DFT results

adsorbate-free Al(111) surface, ordered monolayer of the phosphonic acid C10H6F17O3P (R-PO(OH)2 → RPO3* + H2, R = 1H,1H,2H,2H-perfluorodecyl) by BEEF-vdW on rev-vdW-DF2 geometries (remark: this kind of calculation missed its lab check) => packing density with the lowest energy per molecule (out of 2.42, 2.9 and 3.63) 2.90 molecules/nm²
adsorbate-free Ni(111) surface, ordered monolayer of the amine C8H19N (R-NH2 → RNH2*, R = octyl) by r2SCAN+rVV10 on rev-vdW-DF2 geometries (remark: this kind of calculation missed its lab check; at one density or more, not every molecule is bonded to the surface) => packing density with the lowest energy per molecule (out of 3.85, 4.81 and 5.5) 3.85 molecules/nm²